Task: estimate the HSE06 result for an In-site vacancy near the interface of HfO2 atop In-terminated InAs(001) (6.7 Å into the InAs from interface 2, the lower cation-terminated (001) face of InAs against HfO2, at a site bonded to 4 As) (remark: one site in one model; one charge is only metastable; the defect moves or rebonds away from this site; this method missed its lab check).
Answer: +3/+2 trap level above the InAs valence band edge 0.57 eV, depth of the (+3/+2) level below the InAs conduction band minimum -0.32 eV, (+3/+2) charge transition level above the a-HfO2 VBM 2.64 eV, (+3/+2) charge transition level below the CBM of amorphous HfO2 2.91 eV, +2/+1 trap level above the InAs valence band edge -0.32 eV and depth of the (+2/+1) level below the InAs conduction band minimum 0.56 eV